## hydroxylated monoclinic HfO2(-111), with 2.3 terminal OH and 2.3 bridging OH per nm², surface O atom (bonded to 2 Hf, and to Al of the adsorbate; 0.7 Å below the adsorbate-free surface's top heavy atom) beside the adsorbed product of the step O-AlMe(OiPr)* + H2O → O-Al(OH)(OiPr)* + CH4 (earlier: AlMe2(OiPr) monomer binds at O-H and loses Me as CH4), coverage 0.76 per nm²
r2SCAN on r2SCAN+rVV10 geometries results
remark: the product may have lower forms
initial-state Bader charge of O (no core hole): -1.43 e
q_Bader(O) with the core hole (hole charge included): -0.83 e